| crystal | space group | method | near-Fermi-level density of states (DOS, window half-width ≈ 0.4 eV) [states/eV per atom] |
|---|---|---|---|
| Sr2Ag3In4Sn | P-4m2 | PBEsol | 0.408 |